{"compound": "hexagonal WC (tungsten carbide)", "space_group": "#187", "system": "unsupported Ø 0.43 nm nanowire with [0001] axial orientation, made, 4 atoms per repeat, as W2C2, in a competing spin state with moments of up to 0.9 μB that sum to 1.01 μB", "method": "PBEsol on rescaled r2SCAN geometries", "remark": "not checked against measurements; partly reconstructed from the ideal cut; a lower magnetic state may have been missed; another spin state competes", "ballistic conductance per unit cross-sectional area along the wire at 300 K [×10¹⁵ S/m²]": 2.13}